DFT results

LDA+U run on high-temperature tetragonal NiLa2O4, at 2 GPa finished: computed Eg = 0.00 eV; vs experiment: NiLa2O4 (K2NiF4 type, I4/mmm) at ambient pressure: band gap = 4.0 eV
PBE run on PbSn2Si in Pmm2 finished: formation energy from the elements = 0.24 eV/atom
r²SCAN run on In2Ge2O7 in Fd-3m, +0.5% biaxial strain in the (110) plane finished: mass density = 6.967 g/cm^3, mean distance to the closest neighbouring atom = 1.946 Å, minimum first-shell coordination distance d_min of In = 2.109 Å, longest center-to-vertex distance in the In coordination polyhedron = 2.115 Å, relative change in the (110) interplanar spacing = -0.468 %
r²SCAN run on BaIn2SiGe in I4mm (remark: doubtful) finished: mean density of states in a window of roughly ±0.2 eV centred on EF = 0.321 states/eV per atom